Within DFT (PBE), a KSb(010) slab (space group P2₁/c) (film 10.6 angstroms in thickness) is found to have a specific surface energy of 0.32 J/m^2.
Within MACE-MPA-0 (machine-learned potential), a RuMoRbAs₂(100) slab (space group I-4m2) (film 5.8 angstroms in thickness) is found to have a specific surface energy of 0.92 J/m^2.
Within DFT-LDA, a TaTiSi₄(110) slab (space group F222) (film 6.2 angstroms in thickness) (remark: doubtful: it includes the strain energy of another functional's geometry) is found to have a specific surface energy of 2.91 J/m^2.
Within MACE-MPA-0+D3(BJ) (machine-learned potential), a BaPSe₃(010) slab (space group P2₁/c) (film 12.2 angstroms in thickness) is found to have a specific surface energy of 0.54 J/m^2.